PET-MAD-S 1.6 (machine-learned potential) run on Al8P2As3Sb3 (space group P3m1, no. 156), +1.2% strain applied along the [0001] axis finished: strain energy per atom = 1.328 meV/atom, tension-positive uniaxial stress = 1.456 GPa
PET-OMAD-S+D3(BJ) (machine-learned potential) run on Sc3AlN4 (space group P4/mmm), -1.2% uniaxial strain along [110] finished: strain energy per atom = 1.968 meV/atom, tension-positive uniaxial stress = -5.274 GPa